Computed values

| crystal | symmetry | method | cell volume per atom [A^3/atom] |
|---|---|---|---|
| PtNiMo | Imm2 | DFT-r2SCAN | 13.7 |
| Ag2TiSnS4 | Pmn21 | DFT-r2SCAN | 23.9 |
| GaHf4GeC2 | P-6m2 | DFT-r2SCAN | 16.0 |
| In6Zr | Fm-3m | DFT-r2SCAN | 25.0 |